Simulation summary

BiCdSbSn [I2_12_12_1] / r2SCAN+D3(BJ) (remark: doubtful: it includes the strain energy of another functional's geometry) / energy of mixing from CdSnBi2 and CdSnSb2 in the I-42d structure -0.279 meV/atom